{"formula": "amorphous phase of SrTiO₃", "case": "reaction Sr-O + NH3 → Sr-NH2 + H-O of one molecule with one Sr-O bond, at one 2.54 Å bond picked for a low transition state, with the attacked Sr bonded to 6 O, and the leaving O to 1 Ti and 3 Sr at angles of 98°, 109° and 133° to the bond, with the molecule beside it, before it reacts", "xc": "r²SCAN+rVV10", "remark": "a learned potential made the glass; other bonds change too", "q_Bader(attacked Sr) [e]": 1.62, "q_Bader(leaving O) [e]": -1.31, "Bader charge of the nitrogen from the molecule [e]": -1.34, "Bader charge q(H) of the transferred atom [e]": 0.42}